Task: estimate the r2SCAN result for ZnCoHf$_2$ [P4/mmm].
Answer: DOS at the Fermi level (SOC included) 0.77 per eV per atom and atomization energy per atom with SOC 4.81 eV per atom

Task: estimate the r2SCAN result for Pd$_4$NbTi$_5$ [P4/mmm].
Answer: average atomic basin volume of titanium from Bader analysis 11.0 Å^3, average atomic basin volume of niobium from Bader analysis 21.0 Å^3 and average atomic basin volume of palladium from Bader analysis 21.1 Å^3

Q: What does r2SCAN+rVV10 give for Sn$_2$LaNaSe$_4$ [P2/m]?
A: The Na-site V$_{zz}$ is -0.053 ×10²¹ V/m², the Na-site field-gradient asymmetry parameter is 0.98, the Na quadrupolar coupling constant C$_Q$ (absolute value) is 0.133 MHz, the frequency of the uppermost Na NQR line is 0.076 MHz, the La-site V$_{zz}$ is -4.64 ×10²¹ V/m² and the La-site field-gradient asymmetry parameter is 0.26.

Task: estimate the r2SCAN result for AlIr$_2$Mg$_3$ [Fd$\bar{3}$m].
Answer: iridium 5d density of states at the Fermi energy per eV per iridium atom 0.29 and aluminum 3p density of states at the Fermi energy per eV per aluminum atom 0.27